rhombohedral Cd1 Pb1 S1 Te1 (No. 160) was studied in SCAN, where its hole conductivity effective mass (directional harmonic mean) equals 0.441 m_e.